Calculated properties

With r2SCAN+SOC, we obtain for n-type conduction in gamma-germanium selenide (remark: The undoped crystal's own electrons and holes change the coefficient by 10 μV/K or more up to 10¹⁹ per cm³ at 300 K, up to 10²⁰ at 600 K and up to 10²⁰ at 900 K, and the second set's often at heavier doping and lower temperature too. Those values hang on the gap, and on giving electrons and holes the same relaxation time. r2SCAN usually makes a gap too narrow. HSE06 gives these bands a gap of 0.21 eV) a Seebeck coefficient at 900 K and a carrier concentration of 1e+18 cm⁻³ of -88 μV/K, a Seebeck coefficient at 900 K and a carrier concentration of 1e+19 cm⁻³ of -103 μV/K, a Seebeck coefficient at 900 K and a carrier concentration of 1e+20 cm⁻³ of -186 μV/K and a Seebeck coefficient at 900 K and a carrier concentration of 1e+21 cm⁻³ of -118 μV/K.

With r2SCAN+SOC, we obtain for n-type conduction in orthorhombic tellurium dioxide (TeO$_2$) [Fdd2] a Seebeck coefficient at 900 K and a carrier concentration of 1e+18 cm⁻³ of -665 μV/K, a Seebeck coefficient at 900 K and a carrier concentration of 1e+19 cm⁻³ of -468 μV/K, a Seebeck coefficient at 900 K and a carrier concentration of 1e+20 cm⁻³ of -283 μV/K and a Seebeck coefficient at 900 K and a carrier concentration of 1e+21 cm⁻³ of -150 μV/K.

With HSE06+SOC, we obtain for holes in YCd4O(BO3)3 [Cm] a Seebeck coefficient at 900 K and a carrier concentration of 1e+18 cm⁻³ of 785 μV/K, a Seebeck coefficient at 900 K and a carrier concentration of 1e+19 cm⁻³ of 586 μV/K, a Seebeck coefficient at 900 K and a carrier concentration of 1e+20 cm⁻³ of 388 μV/K and a Seebeck coefficient at 900 K and a carrier concentration of 1e+21 cm⁻³ of 194 μV/K.

Calculations on holes in BaSi(AsO4)2 [C2/m] with HSE06+SOC yield a Seebeck coefficient at 900 K and a carrier concentration of 1e+18 cm⁻³ of 790 μV/K, a Seebeck coefficient at 900 K and a carrier concentration of 1e+19 cm⁻³ of 592 μV/K, a Seebeck coefficient at 900 K and a carrier concentration of 1e+20 cm⁻³ of 393 μV/K and a Seebeck coefficient at 900 K and a carrier concentration of 1e+21 cm⁻³ of 194 μV/K.

With HSE06+SOC, we obtain for mobile holes (h⁺) in monoclinic Y$_7$LaO$_{12}$ [C2/c] a Seebeck coefficient at 900 K and a carrier concentration of 1e+18 cm⁻³ of 831 μV/K, a Seebeck coefficient at 900 K and a carrier concentration of 1e+19 cm⁻³ of 632 μV/K, a Seebeck coefficient at 900 K and a carrier concentration of 1e+20 cm⁻³ of 434 μV/K and a Seebeck coefficient at 900 K and a carrier concentration of 1e+21 cm⁻³ of 235 μV/K.

Calculations on n-type conduction in triclinic Sr$_2$As$_6$O$_{11}$ [P1] with r2SCAN+SOC yield a Seebeck coefficient at 900 K and a carrier concentration of 1e+18 cm⁻³ of -735 μV/K, a Seebeck coefficient at 900 K and a carrier concentration of 1e+19 cm⁻³ of -537 μV/K, a Seebeck coefficient at 900 K and a carrier concentration of 1e+20 cm⁻³ of -338 μV/K and a Seebeck coefficient at 900 K and a carrier concentration of 1e+21 cm⁻³ of -137 μV/K.

With HSE06+SOC, we obtain for n-type conduction in monoclinic LaCa$_2$SbO$_6$ [P2$_1$/c] a Seebeck coefficient at 900 K and a carrier concentration of 1e+18 cm⁻³ of -678 μV/K, a Seebeck coefficient at 900 K and a carrier concentration of 1e+19 cm⁻³ of -480 μV/K, a Seebeck coefficient at 900 K and a carrier concentration of 1e+20 cm⁻³ of -293 μV/K and a Seebeck coefficient at 900 K and a carrier concentration of 1e+21 cm⁻³ of -141 μV/K.

Calculations on mobile holes (h⁺) in monoclinic ordered Hf$_{0.5}$Ti$_{0.5}$S$_3$ [Pm] with r2SCAN+SOC (remark: The undoped crystal's own electrons and holes change the coefficient by 10 μV/K or more up to 10¹⁹ per cm³ at 900 K, and the second set's often at heavier doping and lower temperature too. Those values hang on the gap, and on giving electrons and holes the same relaxation time. r2SCAN usually makes a gap too narrow. HSE06 gives these bands a gap of 1.46 eV) yield a Seebeck coefficient at 900 K and a carrier concentration of 1e+18 cm⁻³ of 233 μV/K, a Seebeck coefficient at 900 K and a carrier concentration of 1e+19 cm⁻³ of 505 μV/K, a Seebeck coefficient at 900 K and a carrier concentration of 1e+20 cm⁻³ of 335 μV/K and a Seebeck coefficient at 900 K and a carrier concentration of 1e+21 cm⁻³ of 157 μV/K.